Calculated properties

[harmonic transition-state theory on rev-vdW-DF2] reaction PhMe* + O* → cyclo[C(CH2)CHCHCHCHCH]* + OH* on Mo(110) (remark: this method missed its lab check on barriers): common logarithm of the rate constant of the forward reaction in s⁻¹ per site, at 200 °C and unit coverages = 1.1, common logarithm of the rate constant of the forward reaction in s⁻¹ per site, at 300 °C and unit coverages = 3.1, common logarithm of the rate constant of the forward reaction in s⁻¹ per site, at 400 °C and unit coverages = 4.5, log10 kb (s⁻¹ per site, unit coverages) at 300 °C = 6.2
[harmonic transition-state theory on r²SCAN+rVV10//rev-vdW-DF2] CH3CH(CH3)CH2CH(CH3)CH3* → CH3CH(CH3)CH2C(CH3)CH3* + H* on Ru(0001) (remark: the same calculation in rev-vdW-DF2 missed its lab check on barriers): log10 of the forward rate constant in s⁻¹ at 200 °C = 5.6, log10 of the forward rate constant in s⁻¹ at 300 °C = 6.8, log10 of the forward rate constant in s⁻¹ at 400 °C = 7.6, log10 kb (s⁻¹ per site, unit coverages) at 300 °C = 5.7, log10 of the reactive sticking probability at 300 °C = -1.0
[harmonic transition-state theory on RPBE//rev-vdW-DF2] reaction cyclo[C(CH3)CH2CH2CHCH]* → MeCpH* + H* on Rh(211), MeCpH: 1-methylcyclopentadiene: log10 of the forward rate constant in s⁻¹ at 200 °C = 9.9, log10 of the forward rate constant in s⁻¹ at 300 °C = 10.4, log10 of the forward rate constant in s⁻¹ at 400 °C = 10.7, log10 kb (s⁻¹ per site, unit coverages) at 300 °C = 6.8